According to a calculation of effective masses (r²SCAN on HSE06's structure, without spin-orbit coupling), PbMg₄Zn₁₄Sn₃Te₂O₃₂ in C2, #5 has a distance from the holes' edge to the other spin's of 0.00 eV.